DFT results

compound & symmetry & system & method & density of states within about 0.4 eV of the Fermi level [states/eV per atom] \\
\hline
Al8CoLu2 & Cmmm & Nb_Lu, 1 in 6 & PBE & 0.331 \\